Simulation summary

monolayer of NbOI₂-type NbOFCl (Cl and F on alternate bridges, with the metals paired across Cl), energy-minimized from a polar starting model
functional: HSE06 on r²SCAN+rVV10 geometries
remark: not checked against measurements; another form is lower than the polar one
in-plane P_2D: 135 pC/m
mean effective charge of a metal cation over its polar off-centre shift: 9.7 e